compound	system	method	remark	energy of the transition state relative to the neutral site alone and H2S in the gas [eV]
regular C-C bond near the SiO2/4H-SiC interface (polar faces, model 4)	1.1 Å into the 4H-SiC from interface 1, the Si face, (0001), of 4H-SiC against SiO2, total charge 0, reaction: C-C + H2S → C-SH + H-C	HSE06 hybrid DFT	one path at one site in one model; an end point may not be fully relaxed; more than one step, with one saddle converged; not checked against measurements	4.83